Computed values

HSE06+D3(BJ) run on C2As2F12N2Te4 (space group P21/c), at 3 GPa finished: effective mass of electrons = 1.37 m_e